DFT results

When PbCuO2 (P4/nmm) is calculated with MACE-MPA-0 (machine-learned potential) (remark: doubtful: it includes the strain energy of another functional's geometry), the formation energy per atom is -0.85 eV/atom.
We ran r²SCAN on GeSi3C4 (Cm) (remark: doubtful: it includes the strain energy of another functional's geometry) and found that its formation energy per atom is -0.18 eV/atom.
We ran GGA-PBEsol on HfTa3O8 (C2/m) and found that its formation energy per atom is -2.93 eV/atom.
We ran GGA-PBE on CdSnO2 (I4mm) and found that its formation energy per atom is -1.18 eV/atom.